Computed values

In3Ga2N5 (indium gallium nitride) in I-4m2, tetragonal by GFN1-xTB (tight binding) -> volume 15.3 Å³ per atom
VMo in Imma by r2SCAN -> volume 14.4 Å³ per atom
Hg8S6TeSe in Pm, monoclinic by MACE-MPA-0 (machine-learned potential) -> frequency of the lowest Γ-point optical mode (negative values denote imaginary frequencies) 19.89 cm-1
SrGa2Te4 (strontium gallium telluride) in Cccm, orthorhombic by HSE06 (remark: without LO-TO splitting) -> highest Γ-point phonon frequency 241 cm-1
intermetallic TiOsGa2 in F-43m, cubic by vdW-DF-C09 -> electronic density of states near the Fermi level (within about 0.2 eV) 0.190 states/eV per atom, Fermi-surface average of vF 2.775 10⁵ m/s
LaIr in C2/m by optB88-vdW -> calculated bandgap energy 0.00 eV
TiTa3Nb2C6 in P3m1 by PBEsol -> frequency of the lowest Γ-point optical mode (negative values denote imaginary frequencies) 88.38 cm-1, ρab (phonon-limited, 300 K) 18.82 μΩ·cm, c-axis electron-phonon resistivity at room temperature 19.33 μΩ·cm, electron-phonon mass enhancement parameter λ 0.678, electronic mean free path at room temperature 4.680 nm
Sr2AgAs (strontium silver arsenide) in R-3m, rhombohedral by PBEsol+D3(BJ) -> volume 30.7 Å³ per atom